Computed values

CoMnS2 [I-42d] / DFT (r2SCAN) / energy of formation -0.81 eV per atom
PbZn(BO3)2 [P2_1/c] / DFT (r2SCAN) / net moment 0.00 μB per atom
CdAlSbSe [R3m] / hybrid DFT (HSE06) / calculated band gap 1.27 eV
MgGaAlO4 [Imma], neutral missing oxygen atom, O-rich / DFT (r2SCAN) / defect formation energy 6.11 eV
KNaF2 [P6_3/mmc] / r2SCAN+rVV10 / shear modulus 25 GPa / Young's modulus 63 GPa
LiMgScNb6O11 [P2_1/m] / DFT (r2SCAN) / energy of formation -2.72 eV per atom
LiBTeO5 [P2_1/c] / an optimally tuned hybrid with spin-orbit coupling / calculated band gap 5.44 eV
Ru3Ge [P6_3/mmc] / DFT (r2SCAN) / net moment 0.52 μB per atom
NiAs-type chromium antimonide / r2SCAN+rVV10 / shear modulus 51 GPa / Young's modulus 126 GPa
BaZn7Pd8F48 [R-3] / r2SCAN0 / net moment 0.00 μB per atom
Ni11Ge3S2 [I4/mmm] / r2SCAN+rVV10 / volume 12.2 Å³ per atom
Hf3Si4SbTe [Cmcm] / DFT (r2SCAN) / bulk modulus 110 GPa
Pt4Si [Cmmm], (131) surface plane / DFT (LDA) / work function 5.74 eV
Cs2SrF4 [I4/mmm], (101) surface plane / r2SCAN+rVV10 / surface energy 0.39 J/m²
Cr2Ta2O11 [R-3m], (0001) surface / the study of adsorption in HSE06+D4 (starting from r2SCAN+rVV10's structures) / adsorption energy of H by HSE06+D4 -1.14 eV
Li2Ti2Ge2O9 [P-3c1] / DFT (r2SCAN) / net moment 0.00 μB per atom